Computed values

We ran DFT-HSE06 on rhombohedral Ba2Pd6GaAs(11-20) surface in R-3m (slab thickness = 9.9 Å) and found that its density of states within about 0.2 eV of the Fermi energy is 0.330 states/eV per atom.
We ran DFT (LDA) on tetragonal TaRh(101) surface in P4/mmm (slab thickness = 13.7 Å) and found that its density of states within about 0.2 eV of the Fermi energy is 0.686 states/eV per atom.
We ran DFT-PBEsol on cubic MnRuIrGe(110) surface in F-43m (slab thickness = 4.2 Å) and found that its density of states within about 0.2 eV of the Fermi energy is 1.143 states/eV per atom and its largest atomic spin magnetic moment is 3.335 μB.
When rhombohedral LiTl2TiCl6 in R-3 is calculated with DFT-r2SCAN (remark: doubtful: the run may have ended in a false, metastable or unconverged electronic or spin state), the density of states within about 0.2 eV of the Fermi energy is 0.501 states/eV per atom.
We ran HISS on orthorhombic ScAu2Si in Cmcm and found that its density of states within about 0.2 eV of the Fermi energy is 0.257 states/eV per atom.
When tetragonal ScPdAuAg(100) surface in I-4m2 (slab thickness = 4.0 Å) is calculated with DFT-PBEsol (remark: doubtful), the density of states within about 0.2 eV of the Fermi energy is 0.541 states/eV per atom.
We ran DFT-HSE06 on tetragonal SrPt2GaAl in I-4m2 and found that its density of states within about 0.2 eV of the Fermi energy is 0.386 states/eV per atom.
We ran DFT-r2SCAN on a thin (100)-oriented layer of WB (≈10 Å thick, W → Mo substitution at the outermost W sites) and found that its density of states within about 0.2 eV of the Fermi energy is 0.471 states/eV per atom.
We ran DFT-PBEsol on monoclinic NiV2S4 in C2/m and found that its density of states within about 0.2 eV of the Fermi energy is 0.722 states/eV per atom.
When hexagonal Mo3Ru2Ni(11-20) surface in P-6m2 (slab thickness = 6.8 Å) is calculated with DFT-r2SCAN, the density of states within about 0.2 eV of the Fermi energy is 0.985 states/eV per atom.
We ran r2SCAN+rVV10 on trigonal LaTiNi2Ge2(11-20) surface in P-3m1 (slab thickness = 8.2 Å) and found that its density of states within about 0.2 eV of the Fermi energy is 0.862 states/eV per atom.
When the (101) surface of IrNiSn4 in P4/mmm (10.9 Å film) is calculated with DFT-HSE06, the density of states within about 0.2 eV of the Fermi energy is 0.231 states/eV per atom.
When tetragonal Ti4WGe3(101) surface in I4/mcm (slab thickness = 9.0 Å) is calculated with optB88-vdW, the density of states within about 0.2 eV of the Fermi energy is 0.992 states/eV per atom.
When tetragonal CaAu2GaAl(100) surface in P4/nmm (slab thickness = 4.3 Å) is calculated with DFT-PBEsol (remark: doubtful), the density of states within about 0.2 eV of the Fermi energy is 0.440 states/eV per atom.
When monoclinic Pd2AsSe(001) surface in P21/c (slab thickness = 8.5 Å) is calculated with DFT-r2SCAN, the density of states within about 0.2 eV of the Fermi energy is 0.425 states/eV per atom.
When Mg6Si2N in Fm-3m is calculated with DFT (LDA), the density of states within about 0.2 eV of the Fermi energy is 0.407 states/eV per atom.
We ran N12 on rhombohedral KPtF6 in R-3 and found that its density of states within about 0.2 eV of the Fermi energy is 1.307 states/eV per atom.
We ran DFT-PBEsol on the (001) surface of Tl2RuCl2Br4 in C2/m (11.7 Å film) and found that its density of states within about 0.2 eV of the Fermi energy is 0.570 states/eV per atom, its spin polarisation in the vicinity of the Fermi level is -95.61 % and its largest atomic spin magnetic moment is 1.208 μB.
When orthorhombic Mg2Y2Cu(010) surface in Ibam (slab thickness = 13.5 Å) is calculated with DFT-r2SCAN, the density of states within about 0.2 eV of the Fermi energy is 0.898 states/eV per atom.
When a thin (001)-oriented layer of Sc2NiAl4Si2 (thickness: approx. 9 Å, indexing: ordered cell, substitution: Mg for outermost Sc) is calculated with DFT-r2SCAN (remark: doubtful), the density of states within about 0.2 eV of the Fermi energy is 0.240 states/eV per atom.
We ran HSE12s on orthorhombic Hf2ZrCoCu2Al3 in Amm2 and found that its density of states within about 0.2 eV of the Fermi energy is 0.535 states/eV per atom.
When triclinic ordered Mg0.8Zn0.2In(001) surface in P-1 (slab thickness = 13.5 Å) is calculated with r2SCAN+D3(BJ)-ATM (remark: doubtful), the density of states within about 0.2 eV of the Fermi energy is 0.368 states/eV per atom.
When cubic CaTl3(111) surface in Pm-3m (slab thickness = 22.0 Å) is calculated with DFT (LDA), the density of states within about 0.2 eV of the Fermi energy is 0.608 states/eV per atom.
When tetragonal Co2B(100) surface in I4/mcm (slab thickness = 9.8 Å) is calculated with DFT-HSE06, the density of states within about 0.2 eV of the Fermi energy is 0.115 states/eV per atom, the spin polarisation in the vicinity of the Fermi level is 27.28 % and the largest atomic spin magnetic moment is 1.792 μB.